| Formula | Symmetry | System | Functional | Theoretical electronic band gap [eV] |
|---|---|---|---|---|
| cubic SnTi$_{3}$ | Pm-3m, No. 221 | (110) in-plane biaxial strain of -2.4% | HSE06 | 0.00 |